First-principles data

Si on C's site near the interface of nitrided SiO2 on the polar faces of 4H-SiC, 3.1 Å into the 4H-SiC from interface 2, the C face, (000-1), of 4H-SiC against nitrided SiO2, at a site bonded to 4 Si | HISS (remark: one site in one model; the same calculation in HSE06 missed its lab check) | position of the 0/-2 charge transition level relative to the valence-band maximum of 4H-SiC: 3.17 eV